DFT results

CGaTi2 MAX phase [P63/mmc, no. 194], substitutional B impurity at the C site, 25% B by WC → density of states within about 0.4 eV of the Fermi level 0.465 states/eV per atom
Co3NiSi8 [Cmmm], neutral Si vacancy (next to 2 Co and 2 Ni), 24-atom cell by DFT (PBEsol) → density of states within about 0.4 eV of the Fermi level 0.381 states/eV per atom